DFT results

compound; space group; case; method; enthalpy of formation [eV atom⁻¹]; experiment
Ge2S3F2; #165; -; r2SCAN+rVV10; -1.09; -
LAO; #12; -; r2SCAN; -3.38; LaAlO3 (perovskite, R-3c): formation enthalpy -1801.6 kJ/mol (298 K)
Bi4Sn2AuNi; #156; no spin; r2SCAN+rVV10; -0.06; -
Fe2SrSi2; #139; -; r2SCAN; -0.26; -
SnHfCo2O6; #32; -; r2SCAN+U+rVV10; -2.21; -
Cu6AsP2; #164; -; r2SCAN+rVV10; -0.07; -
Ag4Rh2Sr9; #2; -; r2SCAN; -0.24; -
AgCuSb2Te2S2; Pm; -; vdW-DF3-opt2; -0.14; -